| Formula | Symmetry | Case | Functional | Remark | Principal component of A(¹⁴N) with the smallest absolute value [MHz] | Nitrogen-14 hyperfine interaction tensor eigenvalue with the middle absolute value [MHz] | Largest-magnitude principal component of the nitrogen-14 hyperfine interaction [MHz] | Part of the ¹⁴N hyperfine constant a_iso due to core-electron spin polarization [MHz] |
|---|---|---|---|---|---|---|---|---|
| wurtzite GaN | P63mc | Fe on Ga's site next to a vacancy of N, charge +3, spin 5/2, about C3v symmetry, nucleus: N with 4 Ga at 1.99 to 2.08 Å and 1 Fe at 2.33 Å, 2.33 Å from the atom with the most spin | HSE | - | 4.16 | 4.16 | 7.48 | -1.22 |
| beta-Si3N4 | - | point defect Pt_Si, charge -1, spin 1/2, about C1 symmetry, nucleus: N with 2 Si at 1.71 to 1.72 Å and 1 Pt at 2.04 Å, 2.04 Å from the atom with the most spin | HSE | - | 5.00 | 5.63 | 11.2 | -1.28 |
| Al1 N1 | - | (H_i–H_i) defect complex, charge -1, spin 1/2, about C3v symmetry, nucleus: N with 4 Al at 1.88 to 1.90 Å, 2.36 Å from the atom with the most spin, mean of 3 alike | HSE | this charge is never the stable one | 3.88 | 3.93 | 11.6 | -2.27 |
| sinoite (Si2N2O) | - | (V_N–O_N) defect complex, charge +1, spin 1/2, about C1 symmetry, nucleus: N with 3 Si at 1.71 to 1.74 Å, 4.7 Å from the atom with the most spin | HSE | this charge is never the stable one | 10.4 | 10.6 | 19.9 | -2.82 |